Q: What does HSE06-D3(BJ)//r²SCAN+rVV10 give for a neutral Te atom on As's site in bare GaAs(111)B surface in its (2×2) phase (1.66 nm² simulation cell) (remark: r2SCAN+rVV10 missed its lab check)?
A: The segregation energy from the fifth atomic layer to an adatom's place (negative if favourable) is -0.53 eV, the segregation energy from the fifth atomic layer to the top atomic layer (a threefold site) (negative if favourable) is -0.66 eV and the segregation energy from the fifth atomic layer to the third atomic layer (negative if favourable) is -0.18 eV.

Q: What does HSE06-D3(BJ)//r²SCAN+rVV10 give for a neutral Si atom on As's site in bare GaAs(111)B surface in its (2×2) phase (1.66 nm² simulation cell) (remark: r2SCAN+rVV10 missed its lab check)?
A: The segregation energy from the fifth atomic layer to an adatom's place (negative if favourable) is -0.73 eV, the segregation energy from the fifth atomic layer to the top atomic layer (a site that bears an adatom) (negative if favourable) is -0.16 eV, the segregation energy from the fifth atomic layer to the top atomic layer (a threefold site) (negative if favourable) is -0.18 eV and the segregation energy from the fifth atomic layer to the third atomic layer (negative if favourable) is 0.02 eV.